When the ZnMoF$_6$ (11-20) surface in R-3 (5.2 Å film) is calculated with r2SCAN+rVV10, the surface energy per unit area is 0.59 J/m².
We ran r2SCAN+D3(BJ) on the PdCuZnAl (110) surface in P4mm (12.9 Å film) and found that its surface energy per unit area is 1.70 J/m².
When the LaIrAs$_2$ (11-20) surface in R-3m (8.1 Å film) is calculated with GAM (remark: doubtful: it includes the strain energy of another functional's geometry), the surface energy per unit area is 0.66 J/m².
We ran HSE12s on the SrMgZnGa$_2$ (100) surface in I-4m2 (4.4 Å film) (remark: doubtful: it includes the strain energy of another functional's geometry) and found that its surface energy per unit area is 0.82 J/m².
We ran r²SCAN on the SrOs$_2$O$_6$ (10-11) surface in P-31m (3.4 Å film) and found that its surface energy per unit area is 0.72 J/m².
When the MoCoNi$_2$Si$_5$ (100) surface in Imm2 (3.8 Å film) is calculated with DFT-LDA (remark: doubtful: it includes the strain energy of another functional's geometry), the surface energy per unit area is 1.98 J/m².
We ran MACE-MPA-0 (machine-learned potential) on the (10-11) surface of Cu2Ni3Ge2 in R-3m (10.1 Å film) and found that its surface energy per unit area is 1.51 J/m².
We ran r²SCAN on the ordered In$_{0.6}$Ga$_{0.4}$P$_{0.2}$Sb$_{0.8}$ (11-20) surface in R3m (8.8 Å film) and found that its surface energy per unit area is 0.36 J/m².
We ran DFT-LDA on the Y$_2$NiZn (110) surface in P4/mmm (12.1 Å film) (remark: doubtful: it includes the strain energy of another functional's geometry) and found that its surface energy per unit area is 1.26 J/m².
We ran GGA-PBEsol on the (100) surface of SrCo2PAs in I4mm (7.6 Å film) and found that its surface energy per unit area is 1.23 J/m².
We ran DFT-LDA on the ordered V$_2$Ge$_{0.5}$Si$_{0.5}$N (11-20) surface in P-6m2 (7.3 Å film) (remark: doubtful: it includes the strain energy of another functional's geometry) and found that its surface energy per unit area is 2.43 J/m².
We ran HISS on the (11-20) surface of Pb2CdSnTe4 in R3m (6.7 Å film) (remark: doubtful: it includes the strain energy of another functional's geometry) and found that its surface energy per unit area is 0.35 J/m².
When the ordered In$_{0.5}$GaAl$_{0.5}$S$_3$ (001) surface in C2/c (12.4 Å film) is calculated with DFT-LDA (remark: doubtful: it includes the strain energy of another functional's geometry), the surface energy per unit area is 0.59 J/m².
We ran PET-OMat-S (machine-learned potential) on the (10-10) surface of Y4Ag2ZnAl in R-3m (5.8 Å film) and found that its surface energy per unit area is 1.04 J/m².
When the VAu (010) surface in P2$_1$/m (5.5 Å film) is calculated with PBEsol+D3(BJ)-ATM, the surface energy per unit area is 2.21 J/m².
When the (110) surface of NiAl4 in I4/mmm (5.9 Å film) is calculated with SOGGA, the surface energy per unit area is 1.58 J/m².
When the HfTi$_2$Al$_2$ (100) surface in P4/mbm (7.4 Å film) is calculated with optB88-vdW (remark: doubtful: it includes the strain energy of another functional's geometry), the surface energy per unit area is 2.06 J/m².
We ran PET-OMAD-S (machine-learned potential) on the WIr$_2$Ga (110) surface in P4/mmm (6.0 Å film) and found that its surface energy per unit area is 2.65 J/m².
When the Ir$_3$B$_2$ (010) surface in Fdd2 (9.0 Å film) is calculated with MACE-MPA-0 (machine-learned potential), the surface energy per unit area is 2.56 J/m².
We ran GGA-PBEsol on the La$_2$Zn$_3$Al$_6$ (10-10) surface in P-62m (6.7 Å film) and found that its surface energy per unit area is 1.31 J/m².
When the KSrSb (10-10) surface in P6$_3$/mmc (10.0 Å film) is calculated with DFT-LDA (remark: doubtful: it includes the strain energy of another functional's geometry), the surface energy per unit area is 0.92 J/m².
We ran r²SCAN on the SrMgHfPt$_2$ (100) surface in I-4m2 (4.3 Å film) and found that its surface energy per unit area is 1.16 J/m².
We ran MS1 on the Pt$_2$B (010) surface in Fddd (4.3 Å film) (remark: doubtful: it includes the strain energy of another functional's geometry) and found that its surface energy per unit area is 1.78 J/m².
When the (100) surface of Mg8Pd2Sn3 in Cmmm (4.3 Å film) is calculated with PET-OMat-S (machine-learned potential), the surface energy per unit area is 0.50 J/m².
When the (11-20) surface of Pd2InGa in P63/mmc (8.3 Å film) is calculated with GGA-PBEsol, the surface energy per unit area is 1.32 J/m².
We ran GGA-PBEsol on the UCoSn (10-10) surface in P-62m (12.0 Å film) and found that its surface energy per unit area is 1.57 J/m².
We ran HSE03 on the ZrCd$_3$ (111) surface in Pm-3m (7.5 Å film) (remark: doubtful: it includes the strain energy of another functional's geometry) and found that its surface energy per unit area is 1.18 J/m².
When the Hf$_2$TiO$_6$ (001) surface in P4$_2$/mnm (4.7 Å film) is calculated with DFT-LDA (remark: doubtful: it includes the strain energy of another functional's geometry), the surface energy per unit area is 2.79 J/m².
We ran SevenNet-l3i5 (machine-learned potential) on the TiNbAlN (11-20) surface in P-6m2 (4.5 Å film) and found that its surface energy per unit area is 1.92 J/m².
We ran MACE-MPA-0 (machine-learned potential) on the LiMoOsAl (110) surface in F-43m (8.5 Å film) and found that its surface energy per unit area is 1.85 J/m².
We ran HISS on the (010) surface of RuRhTe4 in P21/c (12.8 Å film) (remark: doubtful: it includes the strain energy of another functional's geometry) and found that its surface energy per unit area is 0.59 J/m².
We ran BLYP on the LaIrAuAl$_5$ (100) surface in Imm2 (10.3 Å film) (remark: doubtful: it includes the strain energy of another functional's geometry) and found that its surface energy per unit area is 0.91 J/m².